Simulation summary

[hybrid DFT (HSE06)] near-interface Zn_Al in an a-Al2O3/a-InGaZn4O7 stack, distance to interface 2 = 0.1 Å, in a-Al2O3, O coordination number 4 (remark: one site in one model; shallow levels aren't counted): most stable defect charge state with the Fermi energy at the amorphous InGaZn4O7 valence-band edge = 0.00 e, stable charge state with the Fermi level at the conduction band minimum of a-InGaZn4O7 = -1 e
[hybrid DFT (HSE06)] V_O–N complex near the a-HfO2/a-InGaZn4O7 interface, distance from interface 1 into the amorphous HfO2: 0.2 Å (remark: one site in one model; shallow levels aren't counted; the passivant doesn't stay bonded at the defect; a nearby site is lower; a lower state of another sort isn't counted; includes a wider rearrangement of the stack; a more oxidized form may be more stable): most stable defect charge state with the Fermi energy at the amorphous InGaZn4O7 valence-band edge = 5 e, stable charge state with the Fermi level at the conduction band minimum of a-InGaZn4O7 = 1 e